DFT results

1. amorphous HfO2 with 6.7 OH per nm², reaction O-H* + SiMe2(nOct)(NMe2) → O-SiMe2(nOct)* + HNMe2 (SiMe2(nOct)(NMe2) = (dimethylamino)dimethyl(octyl)silane), 2.39 nm² cell, gas at 10 Pa: transition-state theory on HSE06-D3(BJ)//r²SCAN+rVV10 (remark: r2SCAN+rVV10 missed its lab check on sticking probabilities; a lower path may exist; includes a rearrangement of the surface; one patch of a glass that a learned potential made) Arrhenius activation energy of the reaction from the adsorbed state (250 °C) 1.83 eV, log10 of the rate constant of the reaction from the adsorbed state in s⁻¹ (250 °C) -7.5